Calculated properties

| Crystal | Symmetry | Functional | Remark | E_f [eV atom⁻¹] |
|---|---|---|---|---|
| GeLiNO | Pmmn | DFT-HSE06 | doubtful: it includes the strain energy of another functional's geometry | -1.02 |
| In2GaBP3Sb | Amm2 | DFT-HSE06 | - | -0.13 |
| Hf2N4VZr | Pmm2 | DFT (LDA) | doubtful: it includes the strain energy of another functional's geometry | -1.83 |
| BiLaO6Sr2 | R-3 | DFT-r2SCAN | - | -2.58 |